Calculated properties

## zinc blende BAs, Sb-on-B substitution, charge +2, no free-carrier scattering, 1e20 defects/cm³, 300 K, relaxation-time approximation
r2SCAN + T-matrix and Boltzmann transport results
remark: this method missed its lab check on dopants that give free carriers
phonon frequency f_50 at 50% of the accumulated κph: 4.4 THz
phonon mean free path at 50% cumulative thermal conductivity: 230 nm

## pair of neutral Pt atoms in vacuum, lowest electronic state found, head-on collision, by centre-of-mass energy
scalar-relativistic CCSD(T) results
remark: not checked against measurements; lacks spin-orbit coupling, which matters here
minimum interatomic separation R_min in a collision at 1 eV: 1.889 Å
minimum interatomic separation R_min in a collision at 3 eV: 1.828 Å
minimum interatomic separation R_min in a collision at 10 eV: 1.688 Å
minimum interatomic separation R_min in a collision at 30 eV: 1.500 Å
minimum interatomic separation R_min in a collision at 100 eV: 1.254 Å

## gaseous InCl3(PH3), name: trichloro(phosphine)indium
r2SCAN-D4//ωB97X-D3(BJ) results
remark: not checked against measurements; DFT may falsely share the charge between the ion's pieces
AIE (cation is a loosely bound fragment complex): 9.46 eV

## surface reaction WOCl4* + SiH3* ⟶ WOCl3* + SiH3Cl* on the Si-terminated tetragonal WSi2(112) slab
harmonic transition-state theory on rev-vdW-DF2 results
remark: this method missed its lab check on barriers; the surface itself rearranges; further bonds break past the saddle
log₁₀(k_−1/s⁻¹), reverse step, per site with θ = 1 for each reacting adsorbate, T = 300 °C: 2.7

## isolated neutral F–Sn diatomic system, lowest electronic state found, relative to the separate atoms
scalar-relativistic LDA results
remark: not checked against measurements
interatomic potential at 1.1 Å: 40.75 eV
interatomic potential at 1.2 Å: 21.78 eV
interatomic potential at 1.3 Å: 10.00 eV
interatomic potential at 1.4 Å: 2.844 eV
interatomic potential at 1.5 Å: -1.418 eV
interatomic potential at 1.6 Å: -3.876 eV

## half-Heusler NiZnSb
RPBE + Boltzmann transport results
remark: the same calculation in r2SCAN missed its lab check
phonon-limited electrical resistivity at 295 K: 10.2 micro-ohm cm
phonon-limited electrical resistivity at 373 K: 13.1 micro-ohm cm
phonon-limited electrical resistivity at 673 K: 23.8 micro-ohm cm

## zinc blende GaP, vacancy–N complex (V_P–N_P), in its lowest form at each charge
HSE06 results
remark: not checked against measurements
min eig(Pij), elastic dipole tensor, q = +3, EF − E_VBM = 0 (positive for expansion): -2.7 eV
intermediate principal double-force moment of the defect (elastic dipole, positive = expansive), charge +3, Fermi level at the top of the valence band: -1.5 eV
largest principal elastic dipole component, q = +3, Fermi level referenced to and set at the VBM (positive sign for lattice dilation): 3.3 eV

## gas-phase reaction Al(Me-amd)3 → Al(Me-amd)2 + Me-amd, Me-amd: N,N'-dimethylacetamidinato
a collision-limit estimate on ωB97M-V//PBE0-D3(BJ) results
remark: not checked against measurements
log10 of an upper bound on the high-pressure rate constant in s⁻¹ at 200 °C: -32.1
log10 of an upper bound on the high-pressure rate constant in s⁻¹ at 300 °C: -22.9
log10 of an upper bound on the high-pressure rate constant in s⁻¹ at 400 °C: -16.4

## bare (110)-oriented molybdenum surface, Cl atom (bonded to 3 Mo of the surface) of the adsorbed product of the step SiCl4 → SiCl3* + Cl*, coverage 0.89 per nm²
RPBE ΔSCF on r2SCAN+rVV10 geometries results
remark: not checked against measurements; the product may have lower forms
chemical shift of the chlorine 2p3/2 binding energy relative to chlorine bonded to silicon in SiCl4 vapour, corrected by adding the work function of the adsorbate-free surface: -2.75 eV

## In-Ga-Zn oxide (amorphous, 2:1:1 metal atomic ratio), In atom (with a share of the trapped electrons; neighbours O at 2.09, 2.13, 2.18 and 2.41 Å; nearest metal In at 2.86 Å; 1.47 Å from the defect) at an O vacancy (charge 0; the missing O was bonded to 3 In and 1 Ga; nearest metals In at 1.5 Å, In at 1.9 Å, Ga at 2.4 Å, In at 2.8 Å and Zn at 3.2 Å)
HSE06 on r2SCAN geometries results
remark: such values missed their lab check, which had only other elements; a learned potential made the glass; includes a lasting rearrangement of the glass
¹¹⁵In NQCC (C_Q): 266 MHz
electric-field-gradient (EFG) asymmetry η: 0.04

## polar orthorhombic (Pca21) ZrO2 with Ce on 12.5% of the cation sites, with the dopants clustered on neighbouring sites, stress-free, Zr28Ce4O64 cell
r2SCAN results
remark: not checked against measurements
tr(ε∞)/3: 5.28

## low-density amorphous InGaZnO4 (5.53 g/cm³), In atom (bonded to 5 O; 2.97 Å from the defect) at an O vacancy holding one H (charge -1; as H on metal; the missing O was bonded to 4 In; nearest metals In at 1.9 Å, In at 2.0 Å, In at 2.5 Å, In at 2.7 Å and Ga at 3.6 Å)
HSE06 on r2SCAN geometries results
remark: such values missed their lab check, which had only other elements; a learned potential made the glass; metals trap two of the electrons, and in HSE06 such forms are almost never as stable as charge +1; includes a lasting rearrangement of the glass; the sign means little, as η is near 1
¹¹⁵In NQCC (C_Q): -306 MHz